Calculated properties

[GGA-PBEsol] Cu2Te2S (C2/m), on the lattice of Ag2Te2S (remark: doubtful: a control may not isolate what it is meant to, or may not be quite as described): N(E) within ~0.2 eV of EF = 0.530 states/eV per atom
[LDA] TaMoGe2Si2 (Amm2): N(E) within ~0.2 eV of EF = 0.286 states/eV per atom